Computed values

* CaLaRh2 in Fm-3m: r2SCAN ħω_p 4.94 eV, r.m.s. Fermi speed 6.60 ×10⁵ m/s, product of resistivity and mean free path 13.5 ×10⁻¹⁶ Ω m²
* Cr2Sc2Ba3As2O5 in I4/mmm, no. 139: r2SCAN ħω_p 1.69 eV, r.m.s. Fermi speed 2.42 ×10⁵ m/s, product of resistivity and mean free path 46.4 ×10⁻¹⁶ Ω m², smallest principal plasma frequency 0.31 eV, highest plasma frequency ωp in any direction 2.05 eV, ρ × λ (best axis) 32.1 ×10⁻¹⁶ Ω m²
* BiIn2Ag2 in P4/mbm, no. 127: r2SCAN ħω_p 6.40 eV, r.m.s. Fermi speed 10.2 ×10⁵ m/s, product of resistivity and mean free path 12.8 ×10⁻¹⁶ Ω m², smallest principal plasma frequency 5.95 eV, highest plasma frequency ωp in any direction 7.21 eV, ρ × λ (best axis) 10.2 ×10⁻¹⁶ Ω m²
* InRhNiNb in F-43m, no. 216: r2SCAN ħω_p 2.47 eV, r.m.s. Fermi speed 2.18 ×10⁵ m/s, product of resistivity and mean free path 18.6 ×10⁻¹⁶ Ω m², spin polarization P of the electric current -69 %
* Ir12Sr2Si7 in P-6, no. 174: r2SCAN ħω_p 1.73 eV, r.m.s. Fermi speed 2.11 ×10⁵ m/s, product of resistivity and mean free path 39.9 ×10⁻¹⁶ Ω m², smallest principal plasma frequency 1.30 eV, highest plasma frequency ωp in any direction 2.37 eV, ρ × λ (best axis) 20.6 ×10⁻¹⁶ Ω m²
* SnZnAu2 in P21/m, no. 11: r2SCAN ħω_p 7.44 eV, r.m.s. Fermi speed 11.1 ×10⁵ m/s, product of resistivity and mean free path 10.3 ×10⁻¹⁶ Ω m², smallest principal plasma frequency 6.73 eV, highest plasma frequency ωp in any direction 7.78 eV, ρ × λ (best axis) 9.55 ×10⁻¹⁶ Ω m²
* ScPtAlSi in C2/m: r2SCAN ħω_p 3.36 eV, r.m.s. Fermi speed 5.21 ×10⁵ m/s, product of resistivity and mean free path 24.6 ×10⁻¹⁶ Ω m², smallest principal plasma frequency 3.03 eV, highest plasma frequency ωp in any direction 3.71 eV, ρ × λ (best axis) 18.8 ×10⁻¹⁶ Ω m²
* SnAl3Ga2Ba5 in P-6m2, no. 187: r2SCAN ħω_p 2.10 eV, r.m.s. Fermi speed 5.01 ×10⁵ m/s, product of resistivity and mean free path 58.9 ×10⁻¹⁶ Ω m², smallest principal plasma frequency 1.65 eV, highest plasma frequency ωp in any direction 2.30 eV, ρ × λ (best axis) 50.9 ×10⁻¹⁶ Ω m²